Calculated properties

Task: estimate the optPBE-vdW result for a (010)-oriented surface of lead copper fluoride PbCuF4 [C2/m, monoclinic] (thickness t = 11.5 Å).
Answer: magnetic moment per atom 0.17 μ_B/atom

Q: What does HISS give for In_Al (site 2 of 3) in La2Au3AgAl4 intermetallic [C222, orthorhombic] (1-in-12 replacement)?
A: The density of states within about 0.4 eV of the Fermi energy is 0.407 states/eV per atom.

Q: What does r²SCAN give for a (10-10)-oriented surface of manganese zinc carbide Mn2ZnC [P6_3/mmc, hexagonal] (thickness t = 7.3 Å)?
A: The density of states within about 0.2 eV of the Fermi energy is 0.370 states/eV per atom and the maximum spin magnetic moment on a single atom is 3.433 μB.

Task: estimate the r2SCAN+SOC result for the (101) surface of WMo4Si3 [I4/mcm] (8.7 Å film) (remark: doubtful: it includes the strain energy of another functional's geometry).
Answer: specific surface energy 2.43 J m⁻²

Q: What does r²SCAN give for a (11-20)-oriented surface of Ti2Mo3 intermetallic [R-3m, rhombohedral] (thickness t = 11.0 Å)?
A: The mean nearest-neighbor separation is 2.615 angstrom, the vertical distance between the film's topmost and bottommost nuclei is 8.733 angstrom and the shortest interatomic distance is 2.560 angstrom.

Task: estimate the r²SCAN result for Zr_Nb in ordered Ta0.5Nb0.5W [F-43m, cubic] (1-in-8 replacement).
Answer: substitution energy E_sub 0.74 eV

Q: What does PBEsol give for the rhodium platinum nickel germanide RhPtNi2Ge2 [P4mm, tetragonal]?
A: The density of states within about 0.4 eV of the Fermi energy is 0.493 states/eV per atom, the arithmetic mean of the Voigt and Reuss shear moduli is 59.39 GPa, the VRH-averaged elastic modulus E is 163.2 GPa, the elastic tensor component C11 is 258.6 GPa, the elastic tensor component C12 is 195.4 GPa and the elastic tensor component C13 is 172.8 GPa.

Task: estimate the r²SCAN result for trigonal barium disilicide [P-3m1, trigonal].
Answer: density of states within about 0.4 eV of the Fermi energy 0.276 states/eV per atom, arithmetic mean of the Voigt and Reuss shear moduli 41.70 GPa, VRH-averaged elastic modulus E 99.66 GPa, elastic tensor component C11 122.4 GPa, elastic tensor component C12 31.65 GPa and elastic tensor component C13 26.90 GPa